{"formula": "coffinite (USiO4)", "xc": "r2SCAN+U", "V_zz at the Si nucleus [×10²¹ V/m²]": -1.79, "silicon electric field gradient (EFG) asymmetry parameter": 0.02, "V_zz at the O nucleus [×10²¹ V/m²]": 5.08, "oxygen electric field gradient (EFG) asymmetry parameter": 0.28, "abs(C_Q) for O [MHz]": 3.14, "maximum oxygen nuclear quadrupole resonance (NQR) frequency [MHz]": 0.928}
{"formula": "Y2PdSi2", "sg": "C2/m", "xc": "r²SCAN", "V_zz at the Pd nucleus [×10²¹ V/m²]": 5.77, "palladium electric field gradient (EFG) asymmetry parameter": 0.00, "abs(C_Q) for Pd [MHz]": 92.1, "maximum palladium nuclear quadrupole resonance (NQR) frequency [MHz]": 27.6}
{"formula": "Bi9Sb", "sg": "Cm", "xc": "r2SCAN+rVV10", "V_zz at the Sb nucleus [×10²¹ V/m²]": -6.57, "antimony electric field gradient (EFG) asymmetry parameter": 0.53, "abs(C_Q) for Sb [MHz]": 86.2, "maximum antimony nuclear quadrupole resonance (NQR) frequency [MHz]": 24.6}
{"formula": "BaZnSn2Se6", "sg": "C2/c", "xc": "r2SCAN+rVV10", "V_zz at the Ba nucleus [×10²¹ V/m²]": 8.84, "barium electric field gradient (EFG) asymmetry parameter": 0.46, "abs(C_Q) for Ba [MHz]": 50.4, "maximum barium nuclear quadrupole resonance (NQR) frequency [MHz]": 26.1, "V_zz at the Zn nucleus [×10²¹ V/m²]": 6.27, "zinc electric field gradient (EFG) asymmetry parameter": 0.28}
{"formula": "Pd8Cu2Bi", "sg": "C2/m", "xc": "r²SCAN", "V_zz at the Cu nucleus [×10²¹ V/m²]": -0.72, "copper electric field gradient (EFG) asymmetry parameter": 0.30, "abs(C_Q) for Cu [MHz]": 3.83, "maximum copper nuclear quadrupole resonance (NQR) frequency [MHz]": 1.94, "V_zz at the Bi nucleus [×10²¹ V/m²]": -14.5, "bismuth electric field gradient (EFG) asymmetry parameter": 0.64}
{"formula": "Ti2Pd", "sg": "Cmcm", "xc": "r²SCAN", "V_zz at the Pd nucleus [×10²¹ V/m²]": -0.65, "palladium electric field gradient (EFG) asymmetry parameter": 0.69, "abs(C_Q) for Pd [MHz]": 10.4, "maximum palladium nuclear quadrupole resonance (NQR) frequency [MHz]": 2.89}
{"formula": "Sr7GeN6", "sg": "Pbcn", "xc": "r²SCAN", "V_zz at the Ge nucleus [×10²¹ V/m²]": -1.01, "germanium electric field gradient (EFG) asymmetry parameter": 0.81, "abs(C_Q) for Ge [MHz]": 4.77, "maximum germanium nuclear quadrupole resonance (NQR) frequency [MHz]": 0.751}
{"formula": "LiBiCu2O4", "sg": "P4/nmm", "xc": "r2SCAN+U", "V_zz at the O nucleus [×10²¹ V/m²]": -5.88, "oxygen electric field gradient (EFG) asymmetry parameter": 0.27, "abs(C_Q) for O [MHz]": 3.64, "maximum oxygen nuclear quadrupole resonance (NQR) frequency [MHz]": 1.08}
{"formula": "Tl2AsOF5", "sg": "I4mm", "xc": "r2SCAN+rVV10", "V_zz at the O nucleus [×10²¹ V/m²]": 14.5, "oxygen electric field gradient (EFG) asymmetry parameter": 0.00, "abs(C_Q) for O [MHz]": 8.96, "maximum oxygen nuclear quadrupole resonance (NQR) frequency [MHz]": 2.69}
{"formula": "Cs3AuS2", "sg": "R-3c", "xc": "r2SCAN+rVV10", "V_zz at the Cs nucleus [×10²¹ V/m²]": -5.62, "cesium electric field gradient (EFG) asymmetry parameter": 0.85, "abs(C_Q) for Cs [MHz]": 0.466, "maximum cesium nuclear quadrupole resonance (NQR) frequency [MHz]": 0.092, "V_zz at the S nucleus [×10²¹ V/m²]": 10.3, "sulfur electric field gradient (EFG) asymmetry parameter": 0.00}
{"formula": "Tl2SrFeCl6", "sg": "P21/c", "xc": "r2SCAN+U+rVV10", "V_zz at the Tl nucleus [×10²¹ V/m²]": -3.96, "thallium electric field gradient (EFG) asymmetry parameter": 0.24, "V_zz at the Sr nucleus [×10²¹ V/m²]": 1.30, "strontium electric field gradient (EFG) asymmetry parameter": 0.36, "abs(C_Q) for Sr [MHz]": 9.56, "maximum strontium nuclear quadrupole resonance (NQR) frequency [MHz]": 1.58}
{"formula": "C13H4BF10NO2S", "sg": "P-1", "xc": "r2SCAN+rVV10", "V_zz at the B nucleus [×10²¹ V/m²]": 3.71, "boron electric field gradient (EFG) asymmetry parameter": 0.08, "abs(C_Q) for B [MHz]": 3.64, "maximum boron nuclear quadrupole resonance (NQR) frequency [MHz]": 1.82, "V_zz at the N nucleus [×10²¹ V/m²]": -5.58, "nitrogen electric field gradient (EFG) asymmetry parameter": 0.93}
{"formula": "LuSc(BO3)2", "sg": "R-3", "xc": "r²SCAN", "V_zz at the Lu nucleus [×10²¹ V/m²]": -10.9, "lutetium electric field gradient (EFG) asymmetry parameter": 0.00, "abs(C_Q) for Lu [MHz]": 919, "maximum lutetium nuclear quadrupole resonance (NQR) frequency [MHz]": 197, "V_zz at the Sc nucleus [×10²¹ V/m²]": -1.71, "scandium electric field gradient (EFG) asymmetry parameter": 0.00}
{"formula": "Ag6HfF12", "sg": "R-3", "xc": "r²SCAN", "V_zz at the Ag nucleus [×10²¹ V/m²]": 2.65, "silver electric field gradient (EFG) asymmetry parameter": 0.40, "V_zz at the Hf nucleus [×10²¹ V/m²]": 5.15, "hafnium electric field gradient (EFG) asymmetry parameter": 0.00, "abs(C_Q) for Hf [MHz]": 420, "maximum hafnium nuclear quadrupole resonance (NQR) frequency [MHz]": 90.0}
{"formula": "Sc2Ni3Si", "sg": "R-3m", "xc": "r²SCAN", "V_zz at the Sc nucleus [×10²¹ V/m²]": -0.21, "scandium electric field gradient (EFG) asymmetry parameter": 0.00, "abs(C_Q) for Sc [MHz]": 1.14, "maximum scandium nuclear quadrupole resonance (NQR) frequency [MHz]": 0.245, "V_zz at the Ni nucleus [×10²¹ V/m²]": -1.26, "nickel electric field gradient (EFG) asymmetry parameter": 0.69}
{"formula": "InTiNbO6", "sg": "P-31c", "xc": "r²SCAN", "V_zz at the In nucleus [×10²¹ V/m²]": 0.142, "indium electric field gradient (EFG) asymmetry parameter": 0.00, "abs(C_Q) for In [MHz]": 2.64, "maximum indium nuclear quadrupole resonance (NQR) frequency [MHz]": 0.441, "V_zz at the Ti nucleus [×10²¹ V/m²]": 1.21, "titanium electric field gradient (EFG) asymmetry parameter": 0.00}